Computed values

Within ωB97M-V//r2SCAN+rVV10, the reaction PH2(tBu) → PH(tBu)* + H* (opening one of the surface's Si-Si bonds; PH2(tBu) = (tert-butyl)phosphine) on Si(110):H with one Si–H bond per top-layer atom (A = 1.25 nm² per cell) (remark: not checked against measurements) is found to have an E(adsorbed products) − E(separated reactants) of 0.02 eV.
the tetragonal (P42/nmc) phase of HfO₂ doped with Pb on 6.25% of cation sites, with 3.12% of the O sites vacant for charge compensation (stress-free, Hf₃₀Pb₂O₆₂ SQS supercell, one configuration) was studied in r2SCAN+rVV10 (remark: the tetragonal cell is distorted, and is tetragonal only on average), where its mean q_B(Pb) equals 1.41 e, its mean q_B(Hf) equals 2.73 e and its mean q_B(O) equals -1.37 e.
Within PBEsol + harmonic transition-state theory on rescaled r2SCAN geometries and vibrations, interstitial oxygen (Oᵢ) diffusion in TiSi₂ (Cmcm) (transport along [010], the axis of lowest mobility) (remark: not checked against measurements; most of the impurity would be trapped at vacancies, so a measured diffusivity would be lower; reaching this path from the most stable site may cost more) is found to have a log10 of the diffusion coefficient in m²/s at 100 °C of -19.7, a log10 of the diffusion coefficient in m²/s at 400 °C of -13.5, a log10 of the diffusion coefficient in m²/s at 800 °C of -10.7, an apparent activation energy of the diffusion coefficient at 400 °C of 1.02 eV and a log₁₀ of the diffusivity prefactor in m²/s at 400 °C of -5.9.
gaseous NEtMe2 (name: ethyldimethylamine) was studied in binary-encounter-Bethe (BEB) theory on Hartree-Fock orbitals with an ωB97M-V threshold (remark: not checked against measurements), where its electron ionization (EI) cross-section peak energy equals 76 eV.
YNb₆Sn₆ (P6/mmm) (structure optimized with r2SCAN) was studied in r2SCAN with spin–orbit coupling, where its ρ₀λ product along a (constant mean free path approximation) equals 46.0 ×10⁻¹⁶ Ω m², its ρ₀λ product along c (constant mean free path approximation) equals 68.4 ×10⁻¹⁶ Ω m² and its ρλ (constant λ, from direction-averaged σ) equals 51.6 ×10⁻¹⁶ Ω m².
Within DFT (r2SCAN), the Σ11 (113) symmetric tilt grain boundary about the [11̄0] axis in fluorite CoSi₂, with Ru substituting for Si (segregant areal density 1.07 nm^-2) is found to have a shortest Ru-Si contact of 2.40 Å, a shortest Ru-Co contact of 2.69 Å and an additional expansion perpendicular to the boundary plane vs. the clean boundary of -0.03 Å.
Within RPBE//r2SCAN+rVV10, the reaction Al* + 3 F* + PMe3(g) → Al vacancy + AlF3(PMe3)(g) at a top Al atom (originally bonded to 5 F) on amorphous AlF3 (1.39 nm² cell) (remark: not checked against measurements; one site of one small amorphous model) is found to have a ΔE_overall per atom removed of 1.12 eV.
Within optB88-vdW on rev-vdW-DF2 geometries, an ordered monolayer of the phosphonic acid C11H25O4P (R-PO(OH)2 → RPO3H* + H*, R = 11-hydroxyundecyl, H* on a surface anion) on bare monoclinic HfO₂(001) substrate (areal density 2.53 nm⁻², 2-molecule supercell) (remark: not checked against measurements; protons moved, so the layer isn't quite the equation's product; includes a rearrangement of the surface) is found to have a SAM formation energy per molecule vs the unfunctionalized surface and gas-phase precursor (negative if exothermic) of -5.05 eV.